Calculated properties

1. TiMoN (Imma, orthorhombic), [010] axis strained uniaxially by -1%: PW91 computed band gap 0.0 eV